Simulation summary

We ran PBE on MgSnZn₂O₄ in No. 111 (under uniaxial strain of +0.8% in the [001] direction) (remark: doubtful) and found that its me* is 0.54 m0.
We ran rSCAN on Zn₃S₂Se in No. 156 and found that its theoretical smallest direct gap is 2.153 eV.
We ran PBE+D3(BJ) on AlB5N5Sb in Cm and found that its density is 2.817 g/cm3, its average distance from each atom to its closest neighbor is 1.554 Å, its a-axis length is 13.02 Å, its b lattice parameter is 2.554 Å, its unit-cell edge length c is 11.31 Å and its conventional-cell β is 121.2 deg.
We ran MACE-MPA-0 (machine-learned potential) on Pb2BiNbO6 in Amm2 and found that its enthalpy of formation is -1.77 eV/atom.
When Mn2Fe2PtNi5 in P4mm is calculated with PBEsol, the theoretical energy gap is 0.00 eV.
We ran r2SCAN on ordered Zr₀.₅Ti₀.₅Se₂ in No. 115 and found that its theoretical energy gap is 0.25 eV.
We ran PBEsol on ordered NiGe₀.₅Si₀.₅ in No. 4 (under biaxial strain of +0.5% in the (001) plane) and found that its cell volume per atom is 12.0 Å³/atom.
We ran PBE on a sheet of BiSbTe₃ (biaxial strain ε∥ = -1%) and found that its CBM depth below vacuum is 4.13 eV.